Computed values

When a neutral S vacancy (site 6 of 8) in TaW2MoS8 (P1) (24-site supercell, all Δμ = 0 relative to the elemental phases) is calculated with optPBE-vdW (remark: doubtful: it includes the strain energy of another functional's geometry), the E_form is 2.8 eV. We ran DFT (r2SCAN) on a neutral O vacancy (3-fold site) in Lu2Ti2O7 (C2/m) (33-site supercell, all Δμ = 0 relative to the elemental phases) and found that its E_form is 6.5 eV. When a neutral native O interstitial in PbZrO3 (P2_1/c) (40-site supercell, all Δμ = 0 relative to the elemental phases) is calculated with MS-B86bl (remark: doubtful: it includes the strain energy of another functional's geometry), the E_form is 1.2 eV. We ran rVV10 on neutral H in an interstitial position in TlCdF2Cl (P4mm) (30-site supercell, all Δμ = 0 relative to the elemental phases) and found that its E_form is 1.5 eV. When a neutral F vacancy (1-fold site) in BaAg2TiF8 (P2/m) (36-site supercell, all Δμ = 0 relative to the elemental phases) is calculated with hybrid DFT (HSE06), the E_form is 4.1 eV. We ran vdW-DF-cx on a neutral Se vacancy (site 6 of 6) in Cd7SnS2Se6 (Cm) (32-site supercell, all Δμ = 0 relative to the elemental phases) (remark: doubtful: it includes the strain energy of another functional's geometry) and found that its E_form is 2.6 eV. We ran BEEF-vdW on a neutral Gd-on-Al antisite in GdAlO3 (R-3c) (40-atom cell, from the pure elements) (remark: doubtful: it includes the strain energy of another functional's geometry) and found that its E_form is 3.8 eV. We ran PET-MAD-S 1.6 (machine-learned potential) on a neutral Si vacancy (6-fold site) in MgScPt4Si2 (Amm2) (24-site supercell, all Δμ = 0 relative to the elemental phases) and found that its E_form is 2.4 eV. We ran DFT (PBEsol) on a neutral Si vacancy (site 2 of 3) in Ti2VSi3 (Amm2) (36-site supercell, all Δμ = 0 relative to the elemental phases) and found that its E_form is 2.3 eV. We ran DFT (r2SCAN) on a neutral Co vacancy in HfCoPtIn (R3m) (32-site supercell, all Δμ = 0 relative to the elemental phases) (remark: doubtful: it includes the strain energy of another functional's geometry) and found that its E_form is -0.3 eV. We ran DFT (PBEsol) on a neutral F vacancy in SrVZnF6 (P312) (27-site supercell, all Δμ = 0 relative to the elemental phases) and found that its E_form is 4.5 eV. We ran DFT (PBEsol) on neutral Co on the La site in LaCoNi (P-6m2) (24-site supercell, all Δμ = 0 relative to the elemental phases) and found that its E_form is 4.3 eV. When a neutral In vacancy in RuIn2BiO8 (Cmmm) (24-atom cell, from the pure elements) is calculated with r²SCAN+D3(BJ) (remark: doubtful: it includes the strain energy of another functional's geometry), the E_form is 7.6 eV. We ran MACE-MPA-0 (machine-learned potential) on a neutral B vacancy (9-fold site) in Mn5B3 (Fmmm) (32-site supercell, μ_Mn at the Mn-rich limit) and found that its E_form is 0.7 eV. We ran DFT (r2SCAN) on neutral Ca on the Rh site in CaRh3O4 (Pm-3n) (32-site supercell, all Δμ = 0 relative to the elemental phases) and found that its E_form is -2.8 eV. We ran DFT (PBEsol) on a neutral native Cs interstitial in elpasolite Cs2NaInBr6 (30-site supercell, all Δμ = 0 relative to the elemental phases) and found that its E_form is -0.3 eV.